Computed values

Crystal  Symmetry  System  Method  Remark  net spin magnetization integrated over the cell [μB]  Maximum local spin moment [μB]
ordered Sc0.5Al0.5N  No. 156  neutral vacancy on the Sc sublattice, 36-atom host supercell  DFT (LDA)  -  3  0.457
ordered MoS1.25Se0.75  No. 156  neutral Se on the Mo site (site 4 of 4), 36-atom host supercell  DFT-PBEsol  doubtful  0.166  0.051
potassium tetraselenoantimonate  No. 161  Si-for-Sb substitution, 1 out of 4  DFT-PBE  -  1  0.135
HfTiGe2O8  No. 119  Sb-for-Ge substitution (site 1 of 2), 1 out of 4  LDA+U  doubtful  0.111  0.023